Computed values

GGA-PBEsol gives TaNbCN [Pm, #6] an a-axis length of 4.414 Å, a length of lattice vector b of 4.420 Å and a lattice constant c of 6.961 Å.

GGA-PBEsol predicts that the (100) surface of HfTiO4 [C2/m] (15.0 Å film) has a CBM depth below vacuum of 4.11 eV.

PBE+D3(BJ) gives an isolated sheet of ε-InSe [P-6m2, #187] (3-layer stack) a directionally averaged hole effective mass (harmonic mean) of 1.551 m_0.

DFT-LDA gives the (11-20) surface of LaYO3 [P-3m1, #164] (3.8 Å thin film) an IP of 4.61 eV.